Computed values

PBE0-D3(BJ)//ωB97X-D3(BJ) gives the gas-phase dissociative ionization e⁻ + InH3(NCMe) → InH2(NCMe) + H⁺ + 2 e⁻ (NCMe: acetonitrile) (remark: not checked against measurements) a reaction threshold energy from thermochemistry at 0 K of 16.64 eV. r2SCAN on r2SCAN+rVV10 geometries predicts that a surface Si atom (bonded to O and 3 Ge; 1.5 Å below the surface's top heavy atom) of Si0.5Ge0.5(100), with OH on each dimer's Si and H on its Ge, on alternate sides of the row (remark: one random arrangement of the alloy) has a ground-state q_Bader(Si) of 1.17 e and a Bader atomic charge q(Si) in the core-hole final state, hole charge counted of 0.43 e. HSE06 (relaxed in HSE06) predicts that N_O in low-density a-InGaZnO4 (4.75 g/cm³) (O site originally coordinated by Ga (1.80 Å) and two Zn (1.91 and 2.10 Å)) (remark: a learned potential made the glass; not checked against measurements, and a related check on crystals missed; one site in one model) has an effective correlation energy U_eff of 0.89 eV. HSE06 on r2SCAN geometries gives an O atom (bonded to 2 In and 2 Zn; 2.80 Å from the defect) at interstitial H (charge -1; as H on metal; nearest metals Zn at 1.7 Å, Zn at 1.8 Å, In at 2.4 Å, In at 3.2 Å and Ga at 3.2 Å) in amorphous 4:2:3 indium-gallium-zinc oxide (remark: such values missed their lab check; a learned potential made the glass; usually not the lowest form at this charge; includes a lasting rearrangement of the glass) a nuclear quadrupole coupling constant C_Q of ¹⁷O of 2.89 MHz. r2SCAN+rVV10 predicts that Ir ad-cluster of 5 atoms on a freestanding MoS2 sheet one layer thick, lacking one in 16 of its top S atoms (lowest-energy structure lying parallel to the surface) has a shortest Ir-Ir bond length in the cluster of 2.46 Å, a min. distance to a surface sulfur atom of 2.15 Å, a net Bader charge of the cluster of 0.08 e, a net spin magnetization of the cluster by Hirshfeld partitioning of 0.8 Bohr magnetons and an E_adh, frozen free-cluster reference (positive = bound) of 9.46 eV. r2SCAN+rVV10 predicts that NMe2Pr adsorbed on α-cristobalite SiO2(101) with 4.9 single silanols per nm² (coverage 0.61 × 10¹⁴ cm⁻², molecular state) has a shortest O-H···N hydrogen bond length, from surface H to acceptor N of 1.59 Å and a largest C-N bond length change, adsorbed minus free molecule of 0.016 Å. r2SCAN+rVV10 predicts that a C atom (in CH3In; bonded to 3 H and In) of reacted InMe3 (split into CH3In (on Ir) and 2 × CH3 (on Ir)) on adsorbate-free Ir(111) (adsorbed at an areal density of 0.98/nm²) (remark: other products may be lower) has a C-H bond distance of 1.09 Å, a C-In bond distance of 2.14 Å and a z − z(top heavy atom of the adsorbate-free surface) of 4.3 Å. RPBE on rescaled r2SCAN geometries predicts that cleavage on the (311) plane of TiC (space group Fm-3m) (cut between atomic planes 0.65 Å apart, with C outermost on one side and Ti on the other) (remark: not checked against measurements) has an ideal work of separation W_sep to create two unrelaxed surfaces of 7.67 J/m2 and a σ_max of the rigid traction–separation curve (estimated at the r²SCAN peak position) of 45.7 GPa.